DFT results

| Formula | Space group | System | Method | Remark | Result |
|---|---|---|---|---|---|
| MnMo2 | I4/mmm, no. 139 | with the lattice vectors of Nb2Mn | OFR2 | - | mean density of states in a window of roughly ±0.2 eV centred on E_F 1.167 states/eV per atom; ⟨v_F⟩ 2.950 10⁵ m/s; spin polarisation near the Fermi level 54.73 %; largest local magnetic moment (spin contribution) 2.557 μB |
| Fe6InSb | P4/mmm, no. 123 | (001)-plane biaxial strain: +3.6%, cell clamped out of plane | HSE06 | - | mean density of states in a window of roughly ±0.2 eV centred on E_F 0.388 states/eV per atom; spin polarisation near the Fermi level -53.64 %; largest local magnetic moment (spin contribution) 3.220 μB; energy difference ΔE with respect to the unstrained lattice 24.97 meV per atom; direction-averaged in-plane stress σ_ip (positive for tension) 6.822 GPa |
| gray As | R-3m | +3% uniaxial strain along [11-20] | LDA | doubtful: the k-mesh, or the interpolation on it, may be too coarse | mean density of states in a window of roughly ±0.2 eV centred on E_F 0.067 states/eV per atom |
| Ag4Al3 | I4mm, no. 107 | (001) biaxial strain, ε = +2.4% | AM05 | - | mean density of states in a window of roughly ±0.2 eV centred on E_F 0.410 states/eV per atom |
| Cu2InSn4 | R-3m, no. 166 | - | r²SCAN | - | mean density of states in a window of roughly ±0.2 eV centred on E_F 0.368 states/eV per atom |
| 2H-niobium disulfide | - | +2% [11-20] uniaxial strain | r2SCAN+D3(BJ) | - | mean density of states in a window of roughly ±0.2 eV centred on E_F 0.902 states/eV per atom; energy difference ΔE with respect to the unstrained lattice 3.534 meV per atom; uniaxial tensile stress (negative in compression) 3.042 GPa |
| Ti3MoC3N | R3m | - | r²SCAN | - | mean density of states in a window of roughly ±0.2 eV centred on E_F 0.364 states/eV per atom |
| SbOI3 | C2/m | - | rev-vdW-DF2 | - | mean density of states in a window of roughly ±0.2 eV centred on E_F 0.526 states/eV per atom |